First-principles data

| Compound | Space group | System | Method | Remark | Result |
|---|---|---|---|---|---|
| amorphous HfO2 with 6.7 OH per nm² | - | bis(ethylcyclopentadienyl)ruthenium adsorbed on a full inhibitor layer of ethanol (bound by EtOH + OH* → C2H5O* + H2O; 5.9 per nm²), 1.19 nm² cell | transition-state theory on r2SCAN+rVV10 | not checked against measurements; one patch of a glass that a learned potential made; with estimated vibrations | molecular desorption activation energy from the local Arrhenius slope at 250 °C 0.67 eV; log10 A (s⁻¹), molecular desorption, 250 °C 18.2; log10 of the rate coefficient for molecular desorption in s⁻¹ at 150 °C 10.3; log10 of the rate coefficient for molecular desorption in s⁻¹ at 250 °C 11.8; log10 of the rate coefficient for molecular desorption in s⁻¹ at 350 °C 12.8 |
| NaCl-type Ga0.75Sc0.25N with In substituting 8.33% of the cations | - | zero stress, one Ga32Sc12In4N48 special quasirandom structure (SQS) | HSE06 on r2SCAN+rVV10 geometries | not checked against measurements | valence band offset relative to the wurtzite phase (anion-aligned) 0.55 eV; E_CBM − E_CBM(wurtzite), aligned at the anions -0.30 eV |
| borophosphosilicate glass with three B and two P to 14 Si (modelled as Si28B6P4O75) | - | reaction P-O + H2 → P-H + H-O of one molecule with one P-O bond, at one 1.56 Å bond picked as typical, with the attacked P bonded to 4 O, and the leaving O to 1 P and 1 Si at an angle of 143° to the bond | r2SCAN+rVV10 | the glass is a bond-switching model | zero-point energy correction to the pre-reaction complex energy (relative to the free gas and the empty glass) 0.15 eV; ΔE_ZPE for the reaction (starting from the free gas and the empty glass) 0.29 eV |
| ScCl3/Al(CH3)3/H2 thermal ALD of Al3Sc (dosed in that order) on Al/Sc-terminated Al3Sc(111) | - | doses: 10 Pa for 2 s then 100 Pa for 10 s then 100 Pa for 10 s, with 5 s purges | a mean-field microkinetic model on rev-vdW-DF2 (worse than guessing on published processes) | this model missed its lab check; saturation is unsure, as dense layers rebuild the surface; growth, with solid C favoured; the co-reactant alone keeps depositing its own metal | net areal density of Al atoms added per cycle at 400 °C 2.5 atoms/nm²; net areal density of Sc atoms added per cycle at 400 °C 0.51 atoms/nm² |
| bulk LaF3 | P-3c1 | etch reaction LaF3(s) + 2 pyridine(g) → LaF3(py)2(g) (py = pyridine) | HSE06-D3(BJ)//r2SCAN+rVV10 | only r2SCAN+rVV10 has a lab check's verdict | total reaction energy per atom removed 2.44 eV |
| a-InGaZnO4 at a low density of 4.75 g/cm³ | - | O atom (of a hydroxyl; neighbours Ga at 1.96 Å (which has 4 O), In at 2.20 Å (6 O), In at 2.49 Å (6 O); H at 0.982 Å; 0.98 Å from the defect) at interstitial H (charge +1; as a hydroxyl; nearest metals Zn at 2.4 Å, Ga at 2.5 Å, Ga at 2.6 Å, In at 2.8 Å and In at 3.0 Å) | r2SCAN ΔSCF | a learned potential made the glass; includes a lasting rearrangement of the glass; without the cell's charged background, about 0.2 eV higher per unit of positive charge | ΔBE(O 1s) relative to the O mean in the defect-free film 1.77 eV |
| Te on Se's site in free-standing monolayer 1T-ZrSe2 | - | - | rev-vdW-DF2 | not checked against measurements | neutral-defect formation energy with μ_Te and μ_Se from solid Te and solid Se 0.77 eV |
| gas-phase reaction [ZnEt2]2 → 2 ZnEt2 | - | - | r2SCAN-D4//PBE0-D3(BJ) | not checked against measurements; the dimer is a loose pair | ΔH_298K of dissociation 29.1 kJ mol⁻¹ |